First-principles data

ScAu2Al (space group Fm-3m), (110) surface, 4.6 Å film by PET-OMat-S (machine-learned potential) -> E_surf 1.0 J m⁻²
(110) MgNbPt₂ surface (space group No. 123), 10.1 Å thin film by MS-PBEl (remark: doubtful: it includes the strain energy of another functional's geometry) -> E_surf 2.1 J m⁻²
(11-20) Pb₃SSe₂ surface (space group No. 164), 4.3 Å thin film by MACE-MPA-0 (machine-learned potential) -> E_surf 0.2 J m⁻²
Mg3La4Sc (space group P4/mmm), (110) surface, 13.7 Å film by PBEsol -> E_surf 0.9 J m⁻²
(110) MgFeRhPt surface (space group No. 216), 4.3 Å thin film by PBEsol -> E_surf 1.6 J m⁻²
(100) In₂SnTeO₈ surface (space group No. 65), 10.0 Å thin film by LDA (remark: doubtful: it includes the strain energy of another functional's geometry) -> E_surf 2.2 J m⁻²
Ta2NbGe2 (space group P4/mbm), (100) surface, 10.2 Å film by PBEsol -> E_surf 2.3 J m⁻²
(100) CoNi₂Zn surface (space group No. 139), 3.5 Å thin film by LDA (remark: doubtful: it includes the strain energy of another functional's geometry) -> E_surf 2.7 J m⁻²
(110) RuFe₂Al₃ surface (space group No. 123), 4.1 Å thin film by SevenNet-l3i5 (machine-learned potential) -> E_surf 2.1 J m⁻²
vanadium tetraphosphide (VP₄) (space group No. 12), (001) surface, 19.5 Å thin film by optB86b-vdW (remark: doubtful: it includes the strain energy of another functional's geometry) -> E_surf 1.6 J m⁻²
(110) ZrAu₂Ga surface (space group No. 225), 4.6 Å thin film by PBEsol+SOC -> E_surf 1.2 J m⁻²
uranium dibismuthide (UBi₂) (space group No. 129), (100) surface, 4.4 Å thin film by r2SCAN (remark: not the ground state; doubtful: it includes the strain energy of another functional's geometry) -> E_surf 0.6 J m⁻²